DFT results

PBE run on Mg2Cd4ZnHgTe8 [Imm2, orthorhombic], +1% biaxial strain in the (001) plane finished: longest distance from Te to its first shell of neighbours = 2.887 Å, strain normal to the (001) plane = -1.284 %